{"compound": "Ga(OH)₂(H₂O)-NH₂ in an aqueous medium", "system": "before any attack on the bond shown by the dash, its lowest tautomer has a proton moved", "method": "ωB97M-V/SMD//B3LYP-D4", "Ga–N(leaving group) Wiberg bond index": 0.44, "central Ga atomic charge (IAO) [e]": 1.38, "IAO charge on the leaving N [e]": -0.79, "HOMO eigenvalue [eV]": -10.715, "lowest unoccupied molecular orbital (LUMO) energy (state may be diffuse) [eV]": 0.479}
{"compound": "Si₂H₆ on an otherwise clean Mo(110) surface", "system": "not dissociated, surface concentration 0.89E14 cm-2", "method": "rev-vdW-DF2", "remark": "the same calculation in r2SCAN+rVV10 missed its lab check; partly dissociated, with a bond stretched by over 18%; at best metastable, as a reacted form is lower in r2SCAN+rVV10", "binding energy to the surface (negative if bound) [eV]": -4.31}
{"compound": "a-SiO₂ with an OH site density of 4.1 sites/nm²", "system": "tetrakis(tert-butoxo)hafnium adsorbed on a full inhibitor layer of acetic acid (bound by AcOH + OH* → C2H3O2* + H2O; 3.4 per nm²), 1.45 nm² supercell, gas pressure 10 Pa", "method": "transition-state theory on r²SCAN+rVV10", "remark": "not checked against measurements; one patch of a glass that a learned potential made; the slab has a lower form; with estimated vibrations", "log10 θ_eq of the intact molecule at 250 °C, neglecting reactions": -7.4}
{"compound": "the reaction Rh(EtCp)(cod)* → Rh(cyclo[CH2CH2CHCHCH2CHCHCH])(EtCp)* + H* on Rh(111)", "system": "cod: 1,5-cyclooctadiene", "method": "rev-vdW-DF2", "remark": "this method puts whole depositions too far uphill", "energy change of the surface reaction, each species adsorbed on its own [eV]": -1.77}